KCoZr$_2$F$_{11}$ (#12) by PBE+U => lattice parameter a 9.440 Å, lattice constant b 7.067 Å, lattice parameter c 7.824 Å, lattice parameter β (conventional cell) 114.9 deg
ordered CdW$_{0.5}$Mo$_{0.5}$O$_4$ (#3), +1.2% uniaxial strain along [001] by HSE06 hybrid DFT => theoretical bandgap energy 3.87 eV